Task: estimate the r2SCAN result for an ordered alloy with Mg on 1 of 8 Ga sites in GaAs [F$\bar{4}$3m, no. 216] (Ga$_7$MgAs$_8$ (F$\bar{4}$3m), uncharged cell, pure shear stress on (111) along [11$\bar{2}$], other stresses zero) (remark: not checked against measurements; earlier instabilities weren't tested).
Answer: theoretical strength in shear τ$_{th}$ (first local maximum of the Cauchy stress) 4.93 GPa, engineering shear strain γ at the ideal shear strength 31.5 % and relative change in ideal shear strength τ$_{max}$ vs. the pure host -22.4 %

Task: estimate the ωB97M(2)//PBE0-D3(BJ) result for the gas-phase reaction Ti(SiH3)(NMe2)3 → Ti(SiH3)(NMe2)2 + NMe2 (remark: not checked against measurements).
Answer: bond dissociation enthalpy, ΔH_298 372.0 kJ mol⁻¹

Q: What does rev-vdW-DF2 give for an adlayer of SiCl on Mo(110) (1.12 nm² cell) (remark: the surface itself rearranges; at best metastable in rev-vdW-DF2; a forced packing, past saturation)?
A: The Ē_f per adsorbate (θ = 14.3 nm⁻², zero of energy: SiH$_4$(g), HCl(g), H$_2$(g)) is -0.82 eV.

Task: estimate the r2SCAN result for a regular Si-Si bond with added F near the interface of Si4O5N2 on Si(001) (1.0 Å into the Si from interface 1) (remark: one site in one model; not checked against measurements).
Answer: binding energy relative to an isolated F atom with the Fermi level at the Si valence band maximum (positive = bound) 4.92 eV and F binding energy with respect to the isolated atom, Fermi energy at the centre of the Si band gap (positive if binding is favourable) 4.54 eV